Simulation summary

| Formula | Symmetry | System | Functional | Remark | Result |
|---|---|---|---|---|---|
| Co$_{2}$PdNb$_{4}$Se$_{12}$ | C2/m, no. 12 | hole carriers | r2SCAN with spin–orbit coupling | The undoped crystal's own electrons and holes change the coefficient by 10 μV/K or more up to 10²⁰ per cm³ at 300 K, up to 10²¹ at 600 K and up to 10²¹ at 900 K, and the second set's often at heavier doping and lower temperature too. Those values, of which some even have their sign reversed, hang on the overlap, and on giving electrons and holes the same relaxation time. r2SCAN can close a real gap | Seebeck coefficient at 300 K (doping 1e+20 per cm³) -5 μV/K |
| Zr$_{2}$Pt$_{2}$Zn$_{3}$ | C2/m, no. 12 | - | r²SCAN | - | field gradient Vzz (Pt) 9.86 ×10²¹ V/m²; field gradient's asymmetry (Pt) 0.48 |